Computed values

When monoclinic Cd2MgTe3 in Cc, #9 is calculated with HSE06 with independent particles, the electronic dielectric constant ε∞ (HSE06, IPA) is 6.06 and the HSE06 absorption coefficient at 248 nm is 77.93 per μm.